First-principles data

an interstitial N2 molecule in amorphous In-Ga-Zn oxide (In:Ga:Zn = 1:1:4), charge 0, as an N2 molecule, with N bonded to no metal, and N bonded to Zn at 2.46 Å; r²SCAN (remark: a learned potential made the glass); nitrogen–nitrogen bond length 1.096 Å; highest harmonic wavenumber of the defect with the host atoms frozen 2359 1/cm; average partial charge of that nitrogen from Bader analysis -0.05 e